Task: estimate the LDA result for La/Nb co-substituted Pca2₁ HfO₂ (La on 6.25% of cation sites, Nb on 6.25% of cation sites) (0 GPa, Hf₂₈La₂Nb₂O₆₄ quasirandom supercell, single configuration) (remark: not checked against measurements).
Answer: mean optical permittivity 5.29

Task: estimate the PBEsol result for Sc/Mo co-substituted Pca2₁ ZrO₂ (Sc on 6.25% of cation sites, Mo on 3.12% of cation sites) (0 GPa, Zr₂₉Sc₂MoO₆₄ quasirandom supercell, single configuration) (remark: not checked against measurements).
Answer: mean optical permittivity 5.64